Formula, Case, Method, Zero-point energy [eV], Lowest harmonic vibrational wavenumber [1/cm], Highest harmonic frequency ω_max [1/cm]
gaseous Pd(PF3)⁻, "doublet, anion of: (trifluorophosphine)palladium", ωB97X-D3(BJ), 0.255, 126, 819